Calculated properties

Ba2Mg3CdSb4 (C222) / r2SCAN / hole effective mass m$_{h}$* harmonically averaged over directions 0.298 m_0 / max. Γ phonon freq. (computed cell) 286.6 cm⁻¹ / ΔH$_{mix}$ relative to BaMg$_{2}$Sb$_{2}$ (I4/mmm) and BaCd$_{2}$Sb$_{2}$ (I4/mmm) -4.546 meV per atom
Cu2In2SeSTe2 (C2) / r2SCAN+D3(BJ)-ATM (remark: doubtful: the gap is so narrow that the bands may be inverted) / hole effective mass m$_{h}$* harmonically averaged over directions 0.334 m_0
CaAg2SnSe4 (I-4) / PBEsol (remark: doubtful) / hole effective mass m$_{h}$* harmonically averaged over directions 0.321 m_0
hexagonal TlLaO$_{3}$ (P6$_{3}$/mmc, No. 194) / GAM / hole effective mass m$_{h}$* harmonically averaged over directions 3.587 m_0